Computed values

α-cristobalite SiO2(101) with 4.9 single silanols per nm², etch step (*NH)3SiF + HF(g) + HF(g) → (*NH)2SiF2 + *NH2 + HF(g) (HF breaking the Si-N back bond, with a second HF as the proton's relay; NH in place of three of the site's O neighbours), 1.63 nm² cell
functional: r2SCAN+rVV10
remark: the saddle covers only a later part of the step
change in zero-point energy from the adsorbed state to the transition state: 0.02 eV
ΔZPE‡ (separated reactants → TS): 0.19 eV

iPrOH adsorbed on bare Si0.5Ge0.5(100), with buckled dimers (p(2×2)), 0.82 intact molecules per nm²
functional: r2SCAN+rVV10
remark: one random arrangement of the alloy
energy cost of deforming the surface to its adsorbed geometry: 0.21 eV
adsorbate strain energy (distortion/interaction analysis): 0.14 eV
interaction energy of adsorbate and substrate frozen in their adsorbed geometries: -1.72 eV
adsorption energy contribution from nonlocal vdW correlation: -0.31 eV

wurtzite Zn0.67Mg0.33O with In on 4.17% of the cation sites and compensating vacancies on 2.08% of the cation sites, stress-free, one quasi-random Zn29Mg16In2O48 cell
functional: PBEsol
remark: not checked against measurements
ε<sub>⊥</sub>^S (static, E ⊥ c): 8.09
c-axis static dielectric constant, strain-clamped: 10.57

diamond cubic Si (Fd-3m), C on Si's site next to interstitial Na, net spin 1 μB at charge 0 and 0 μB at charge -1
functional: DD-r2SCAN
remark: one charge is never the lowest (negative U); the pair isn't bound at some charges; such values missed their lab check
vertical PL energy, conduction band electron captured by the defect at q = 0: 0.19 eV
Franck-Condon photoionization energy for electron release from charge -1: 0.56 eV
vertical photoluminescence energy for hole capture at charge -1: 0.59 eV
vertical optical transition energy for hole ionization at q = 0: 0.96 eV

the reaction Mo(acac)3(g) + SiH4(g) → Mo(s) + SiH3OC(CH3)(CHC(CH3)(O))(g) + 8/5 CH2CCHCCH(g) + 2 CO2(g) + 43/10 H2(g), acac: acetylacetonate
functional: optB88-vdW//rev-vdW-DF2
remark: this method missed its lab check, putting depositions too far uphill
reaction energy from total electronic energies: 8.67 eV
Gibbs free energy of reaction at 200 °C and 1 bar partial pressure of each gas: 2.73 eV
Gibbs free energy of reaction at 300 °C and 1 bar partial pressure of each gas: 1.70 eV
Gibbs free energy of reaction at 400 °C and 1 bar partial pressure of each gas: 0.67 eV

NO on Rh(100)
functional: rev-vdW-DF2
shortest adsorbate-to-substrate N–Rh bond distance: 1.94 angstrom
r(N–O) within the adsorbate: 1.19 angstrom

the aqueous cleavage of the In-O bond of [In(OH)3-OSi(OH)3]⁻ (a cluster model of a silicate of In) by H3PO4, 3 further explicit waters, etchant at 1 mol/L, a path on which the metal first binds the new group
functional: ωB97M-V/SMD//B3LYP-D4
remark: this method missed its lab check; includes the metal's uptake of water; the metal may hold too few waters; forms with a further bridge, which can be much lower, were left out
G(reactant complex) − G(separated reactants) at 25 °C: -59.6 kJ mol⁻¹
Gibbs energy of the first transition state relative to the separated reactants (In-O forms and In-O breaks, 25 °C): -43.9 kJ/mol
G<sub>rel</sub> of intermediate 2 after coordination of a new non-water ligand to the metal and before bond cleavage (25 °C, reference: separated reactants): -62.4 kJ mol⁻¹
G(product complex) − G(separated reactants) at 25 °C: -63.8 kJ mol⁻¹

amorphous Ga-Zn oxide (Ga:Zn = 2:1), O atom (bonded to 3 Ga; 3.36 Å from the defect) at an O vacancy (charge +2; the missing O was bonded to 2 Ga and 1 Zn; nearest metals Zn at 1.9 Å, Ga at 1.9 Å, Ga at 3.0 Å, Zn at 3.3 Å and Ga at 3.5 Å)
functional: r²SCAN
remark: such values missed their lab check; a learned potential made the glass
C_Q(¹⁷O): 4.94 MHz
electric field gradient asymmetry parameter: 0.70

clean β-Ga<sub>2</sub>O<sub>3</sub> (010) surface, ordered monolayer of the carboxylic acid C7H6O2 (R-COOH → RCOO* + H*, R = phenyl, H* on a surface anion), molecules packed at 1.46 per nm², 1 to a cell
functional: rev-vdW-DF2
remark: this kind of calculation missed its lab check; such tilts were far too large
inclination of the molecular tails to the surface normal: 50 deg

nickel monosilicide (Pnma), F-O pair (F off-centre on a vacant Si site and O off-centre on a vacant Ni site), MnP structure, 96-atom host supercell
functional: PBEsol on rescaled r2SCAN geometries
remark: not checked against measurements; may include binding to the vacancies beside the guests; the two sharing one site, which wasn't tried, may be lower; the interaction reaches far, so further shells and periodic images may matter
binding energy of the lowest-energy configuration found (positive = attractive): 0.963 eV

(Sr, Ti) co-doped layered hexagonal GaN with 25% Sr and 25% Ti on the cation sites, layers held flat, cell and ions relaxed to zero stress, single Ga<sub>24</sub>Sr<sub>12</sub>Ti<sub>12</sub>N<sub>48</sub> SQS cell
functional: r2SCAN+rVV10
ECN of Ga: 3.5
average bond length of Ga: 1.964 angstrom
ECN of Sr: 4.7
average bond length of Sr: 2.465 angstrom
ECN of Ti: 3.9
average bond length of Ti: 1.959 angstrom

clausthalite (lead selenide), gold at an interstitial site
functional: HSE06
remark: a lower state may be missing; this method missed its lab check
most positive stable charge: 1 e
lowest stable charge state q: 0.00 e

cubic Sc2O3 (Ia-3), Al on Sc's site, on the Sc site with 6 O neighbours at a mean 2.12 Å, net spin 0 μB at charge 0 and 1 μB at charge -1
functional: HISS + one-dimensional multiphonon theory with HSE06 coupling
remark: from an extrapolated curve; such values missed their lab check badly, and real capture can be far faster
electron capture cross section by direct multiphonon emission at room temperature for the defect in charge state 0: 5.3e-19 cm²

indium gallium oxide (amorphous, 1 In per 1 Ga), Ga atom (bonded to 4 O; 2.40 Å from the defect) at interstitial H (charge -1; as a hydroxyl; nearest metals Ga at 2.4 Å, In at 2.5 Å, In at 2.6 Å, Ga at 2.6 Å and Ga at 2.8 Å)
functional: r²SCAN
remark: not checked against measurements; a learned potential made the glass; it may ionize in a larger cell; metals trap two of the electrons, and in HSE06 such forms are almost never as stable as charge +1; includes a lasting rearrangement of the glass; without the cell's charged background, about 0.2 eV higher per unit of positive charge; with the core hole its sign may differ
initial-state Ga 1s core-level shift (CLS) from the mean Ga binding energy in the defect-free film: -0.02 eV
ΔE<sub>B</sub>(Ga 1s, initial state) with respect to the same site in the defect-free cell: 0.08 eV

gallium zinc oxide (amorphous, 5 Ga per 1 Zn), Ga atom (bonded to 4 O; to 5 O without the defect; 2.97 Å from the defect) at interstitial H (charge -1; as a hydroxyl; nearest metals Ga at 2.4 Å, Zn at 2.5 Å, Zn at 2.5 Å, Ga at 2.6 Å and Ga at 2.7 Å)
functional: HSE06 on r2SCAN geometries
remark: such values missed their lab check; a learned potential made the glass; metals trap two of the electrons; includes a lasting rearrangement of the glass
C_Q(⁷¹Ga): 29.9 MHz

adjacent Hf_Mo–O_S complex in free-standing monolayer 2H-MoS<sub>2</sub>
functional: r2SCAN+rVV10 + SOC
remark: such values missed their lab check
(1+/0) charge transition level above the VBM: -0.25 eV
(1+/0) charge transition level below the CBM: 1.98 eV
vacuum-referenced (+1/0) charge transition level: -6.37 eV
(0/1−) charge transition level above the VBM: 0.75 eV
(0/1−) charge transition level below the CBM: 0.98 eV
vacuum-referenced (0/-1) charge transition level: -5.38 eV

single In atom adsorbed at the B step edge (triangular microfacet) of Cu(111)
functional: r2SCAN+rVV10
energy at the lower step edge relative to the terrace: -0.605 eV

the reaction N2H4* → 2 NH2* on Ir(111) precovered with 1.9 (Cp) per nm², 1.61 nm² cell
functional: RPBE//rev-vdW-DF2
remark: the layer rearranges into a lower form than its reference; the layer has a lower arrangement that the search missed
E<sub>TS</sub> − E(separately adsorbed products): 1.32 eV

ferroelectric o-phase (Pca21) Hf<sub>0.5</sub>Zr<sub>0.5</sub>O<sub>2</sub> (001) layer between two grounded Mo (110) contacts, 8 cation planes thick, ordered alloy, bcc Mo strained to fit the film, abrupt single-domain model, polarization counted from cubic fluorite, polarized from bottom to top, with one added H atom in the bottom electrode, one per 79 Å², neutral cell, planes counted from the interface that the polarization points away from
functional: r2SCAN+rVV10
remark: not checked against measurements
g(E<sub>F</sub>) for cation layer 7: 0.0078 per eV per cation
g(E<sub>F</sub>) for cation layer 8: 0.15 per eV per cation

acid-hydrolytic rupture of the Si–N linkage of SiF₃-NHSi(OH)₃ (a molecular model of silicon nitride) by H₃O⁺ in aqueous media, 3 additional explicit waters, etchant concentration 1 mol/L, associative mechanism, alternative to the lowest-energy path located
functional: r2SCAN-D4/SMD//B3LYP-D4
remark: this method missed its lab check; ωB97M-V's Si-N barriers are far below those from measured etch rates
ΔG‡(25 °C, largest rise from reactants or any earlier minimum): 49.9 kJ mol⁻¹

Ba-doped polar orthorhombic HfO<sub>2</sub> (Pca2₁) with Ba on 6.25% of cation sites and charge-compensating vacancies on 3.12% of O sites, coherent with the (001) plane of the polar phase at -2% biaxial strain, in its own most stable orientation, one SQS supercell (Hf<sub>30</sub>Ba<sub>2</sub>O<sub>62</sub>)
functional: PBEsol
remark: not checked against measurements
shortest pseudocubic lattice parameter: 4.916 angstrom
second-longest pseudocubic lattice parameter: 5.168 angstrom
longest pseudocubic lattice parameter: 5.293 angstrom

the reaction TiI4* + Si* → TiI3* + SiI* on Si/Ti-terminated C54-TiSi2(131) (axes a < b < c)
functional: harmonic transition-state theory on r2SCAN+rVV10//rev-vdW-DF2
remark: the same calculation in rev-vdW-DF2 missed its lab check on barriers; a lower path, on which other bonds change too, may exist
200 °C forward rate constant per site at unit coverages, log10(k/s⁻¹): -4.7
300 °C forward rate constant per site at unit coverages, log10(k/s⁻¹): -1.7
400 °C forward rate constant per site at unit coverages, log10(k/s⁻¹): 0.4
log10 of the site-normalized backward rate constant in s⁻¹ at unit coverages, 300 °C: -2.7

H_i in a-In-Sn-O (In:Sn = 5:1), averaged across sites
functional: HISS
remark: a learned potential made the glass; not checked against measurements
minimum single-hop proton migration barrier to another O, q = +1: 0.70 eV

bare Co(0001), ordered monolayer of the thiol C11H25NS (R-SH → RS* + ½ H2, R = 11-aminoundecyl), 4.76 molecules per nm², 1 per cell
functional: r2SCAN+rVV10 on rev-vdW-DF2 geometries
remark: not checked against measurements
reaction energy per molecule relative to the uncoated surface and gas-phase molecules (negative = favorable): -2.69 eV
work function of the bare surface: 5.09 eV